Simulation summary

Formula, System, Functional, Remark, Isotropic ²⁹Si hyperfine parameter A_iso [MHz], ²⁹Si dipolar hyperfine coupling T (A∥ = a_iso + 2T) [MHz]
c-silicon, "Ge substitutional complexed with an interstitial C atom (Ge_{Si}–C_{i}), charge +1, spin 1/2, about Cs symmetry, nucleus: Si with 1 C at 1.85 Å and 3 Si at 2.34 to 2.45 Å, 1.85 Å from the atom with the most spin", r2SCAN on HSE06 geometries, "sensitive to the k-mesh; rough, as it's sensitive to the k-mesh; the isotropic part lacks core polarization", 28.2, 0.66